Calculated properties

crystal  case  functional  result
gaseous SbH2(OSiMe3)  name: dihydrido(trimethylsiloxo)antimony  ωB97X-D3(BJ)  Sb Hirshfeld charge 0.37 e; Hirshfeld charge of each terminal hydrogen attached directly to the central antimony -0.06 e; Hirshfeld q(OSiMe3) -0.24 e
gaseous SbCl3(PMe3)  name: trichloro(trimethylphosphine)antimony  ωB97X-D3(BJ)  Sb Hirshfeld charge 0.43 e; Hirshfeld net atomic charge on each chlorine -0.28 e; Hirshfeld fragment charge of PMe3 0.41 e